Simulation summary

At the DFT-r2SCAN level, KSbS2 in C2/c shows a compression modulus of 19 GPa.
According to DFT-r2SCAN, rock-salt zirconium nitride in Fm-3m has a compression modulus of 264 GPa. When it is measured, the bulk modulus is 248 GPa.
At the DFT-r2SCAN level, Sn2KSbSe6 in P-31m shows a compression modulus of 20 GPa.
At the DFT-r2SCAN level, B2 ZnZr shows a compression modulus of 115 GPa.
At the r2SCAN+rVV10 level, MoN2H2 in P6_3/mmc shows a compression modulus of 93 GPa.
At the DFT-r2SCAN level, Pd2GaVO4 in R-3m shows a compression modulus of 185 GPa.
According to DFT-r2SCAN, Bi4Cu3Ac3 in I-43d has a compression modulus of 62 GPa.
At the DFT-r2SCAN level, Ga4Ru4Sc in I4/mmm shows a compression modulus of 160 GPa.
At the DFT-r2SCAN level, Y2AsN in R-3m shows a compression modulus of 113 GPa.
According to DFT-r2SCAN, W2FeB2 in P4/mbm has a compression modulus of 318 GPa.
At the DFT-r2SCAN level, Co4MnVGe2 in Amm2 shows a compression modulus of 201 GPa.
At the r2SCAN+rVV10 level, ScAgS2 in P3m1 shows a compression modulus of 78 GPa.
At the DFT-r2SCAN level, PbMoO4 (lead molybdate) in I4_1/amd shows a compression modulus of 69 GPa. As measured, PbMoO4 (scheelite type, I41/a) has a bulk modulus of 64 GPa (298 K, K' fixed at 4).
According to DFT-r2SCAN, Sc2W3O12 (scandium tungstate) in P2_13 has a compression modulus of 44 GPa.
According to r2SCAN+rVV10, Bi2NbRb7Sb2 in Imma has a compression modulus of 11 GPa.
According to DFT-r2SCAN, NiLaSrH5 in P2_1/m has a compression modulus of 59 GPa.